First-principles data

tetragonal titanium monoaluminide (space group P4/mmm), L1₀, (111)[11-2] shear, other stresses relaxed by r²SCAN (remark: run without spin, though a magnetic state lies lower at the highest stress; past the first instability in r2SCAN) -> strain energy (at 14% shear strain) 42.2 meV/atom, strain energy (at 17.5% shear strain) 61.3 meV/atom, strain energy (at 21% shear strain) 81.8 meV/atom, strain energy (at 22.8% shear strain) 92.2 meV/atom, strain energy (at 24.5% shear strain) 102.2 meV/atom
aqueous species In(C5H7O2)2(H2O)2⁺, octahedral, singlet, ligand bound by 4 carbonyl O; ligand, in any protonation state: acetylacetonate by B3LYP-D4/C-PCM with no outer waters -> highest harmonic wavenumber 3806 cm-1